Computed values

## (1 0 0) tetragonal RuNiLaGe2 surface [I-4m2, no. 119], 10.2 Å thick film
r²SCAN+rVV10 results
surface energy σ: 1.72 J/m^2

## (1 1 0) orthorhombic Sn2ZnAg6 surface [Immm, no. 71], 11.4 Å thick film
PBEsol results
surface energy σ: 0.55 J/m^2